| formula | space group | system | theory | result |
|---|---|---|---|---|
| RhNiP | P4/nmm | - | r2SCAN | N(E) within ~0.2 eV of E<sub>F</sub> 0.123 states/eV per atom; isotropic shear modulus μ (Hill approximation) 89.15 GPa; E<sub>VRH</sub> 237.8 GPa; c<sub>11</sub> 313.5 GPa; c<sub>12</sub> 177.2 GPa; c<sub>13</sub> 186.2 GPa |
| ZrSeTe | C2/m | +1.6% uniaxial strain along [010] | SOGGA | N(E) within ~0.2 eV of E<sub>F</sub> 0.140 states/eV per atom |
| IrSn<sub>2</sub> | Fm-3m | +1.5% biaxial strain in the (110) plane | MS2 | N(E) within ~0.2 eV of E<sub>F</sub> 0.407 states/eV per atom; mean Fermi velocity ⟨v<sub>F</sub>⟩ 7.619 10⁵ m/s; total energy per atom referenced to zero strain 4.296 meV/atom; average in-plane stress (tensile positive) 2.206 GPa |
| MoPt | Pmma | +1% uniaxial strain along [100], other dimensions held | revTPSS | N(E) within ~0.2 eV of E<sub>F</sub> 0.730 states/eV per atom; mean Fermi velocity ⟨v<sub>F</sub>⟩ 3.741 10⁵ m/s |
| WNi<sub>5</sub>Al<sub>4</sub> | P4/mmm | -1.5% biaxial strain in the (001) plane | r2SCAN+SOC | N(E) within ~0.2 eV of E<sub>F</sub> 0.567 states/eV per atom |
| LaPd<sub>4</sub>Al<sub>3</sub> | C2/m | +1% biaxial strain in the (0001) plane | r2SCAN | N(E) within ~0.2 eV of E<sub>F</sub> 0.457 states/eV per atom; total energy per atom referenced to zero strain 2.229 meV/atom; average in-plane stress (tensile positive) 2.133 GPa |
| Sc<sub>2</sub>RuFeO<sub>6</sub> | P4/mmm | - | optB86b-vdW+U+SOC | N(E) within ~0.2 eV of E<sub>F</sub> 0.381 states/eV per atom; largest local magnetic moment (spin contribution) 4.381 μ_B; highest atom-resolved orbital moment m<sub>L</sub> in absolute value 0.024 μ_B |
| La<sub>4</sub>CoAg<sub>2</sub> | C2/m | at 6 GPa | HSE06 | N(E) within ~0.2 eV of E<sub>F</sub> 0.682 states/eV per atom |